Computed values

## PtCoO₂ in R-3m, #166, (10-10)-plane biaxial strain: +3%
OFR2 results
remark: doubtful: the average over energy may be far from the value at the Fermi level itself, and can even change the other way
density of states N(E) averaged over approximately EF ± 0.2 eV: 0.263 states/eV per atom

## WMoTaC₃ in P-6, #174
BLYP results
density of states N(E) averaged over approximately EF ± 0.2 eV: 0.388 states/eV per atom

## Mg₆AgSn in P4/mmm, #123
rMS-RPBEl results
remark: doubtful
density of states N(E) averaged over approximately EF ± 0.2 eV: 0.354 states/eV per atom

## HfTiMoZn in P4mm
GGA-PBEsol results
density of states N(E) averaged over approximately EF ± 0.2 eV: 0.886 states/eV per atom
average vF: 3.443 10⁵ m/s
G_VRH: 46.19 GPa
Hill-averaged Young's modulus: 124.7 GPa
elastic stiffness coefficient c11: 220.2 GPa
elastic stiffness coefficient c12: 117.5 GPa

## Rh₂LiSi₂ in P4/mbm, #127
HISS results
density of states N(E) averaged over approximately EF ± 0.2 eV: 0.159 states/eV per atom

## La₂GaSi₂Ge in P-6m2, #187, with the lattice vectors of La₂GaAl₂Ge
vdW-DF2 results
density of states N(E) averaged over approximately EF ± 0.2 eV: 0.649 states/eV per atom

## TiSi2-type titanium digermanide, (001)-plane biaxial strain: +1%
GGA-PBEsol results
density of states N(E) averaged over approximately EF ± 0.2 eV: 0.357 states/eV per atom
strain energy: 2.179 meV per atom
direction-averaged in-plane stress σip (positive for tension): 2.307 GPa

## In₂SnPb in I-4m2, #119, -2% strain applied along the [010] axis
LDA results
density of states N(E) averaged over approximately EF ± 0.2 eV: 0.508 states/eV per atom
strain energy: 0.543 meV per atom
uniaxial tensile stress (negative in compression): -0.474 GPa

## Mg₂Pd₃Sb in P-3m1, #164, (0001)-plane biaxial strain: +2.4%
HSEsol results
density of states N(E) averaged over approximately EF ± 0.2 eV: 0.296 states/eV per atom
direction-averaged in-plane stress σip (positive for tension): 4.452 GPa

## Ti₂ZrS₄Se₂ in P3m1, #156, (0001)-plane biaxial strain: -0.5%
v2-sregTM results
density of states N(E) averaged over approximately EF ± 0.2 eV: 0.144 states/eV per atom

## Tl₂Au₂Se₃S in Amm2, #38, uniaxial ε_[010] = +2.4%, ε⊥ = 0
r²SCAN results
density of states N(E) averaged over approximately EF ± 0.2 eV: 0.035 states/eV per atom
strain energy: 1.641 meV per atom
uniaxial tensile stress (negative in compression): 0.804 GPa

## CaLuRh2 in P4/mmm
HSE results
remark: doubtful
density of states N(E) averaged over approximately EF ± 0.2 eV: 0.302 states/eV per atom
average vF: 7.305 10⁵ m/s